First-principles data

[OFR2] triclinic TiSn3S5Se3 in P1, v_Se (q = 0) center (site 1 of 3), relative to the pure elements, supercell of 24 atoms (remark: doubtful: it includes the strain energy of another functional's geometry): E_form = 1.2 eV
[r2SCAN+SOC] rhombohedral ordered W0.875Mo0.125 in R-3m, v_W (q = 0) center (site 1 of 3), W-rich environment, 32 atoms per supercell (remark: doubtful: it includes the strain energy of another functional's geometry): E_form = 3.5 eV
[PET-OMat-S (machine-learned potential)] cubic perovskite CsMnCl3, H_i (q = 0) center, relative to the pure elements, supercell of 30 atoms: E_form = 1.4 eV
[DFT (PBEsol)] In2SnGeTe4 in P2/m, neutral Ge vacancy, 32-atom cell, from the pure elements: E_form = 0.2 eV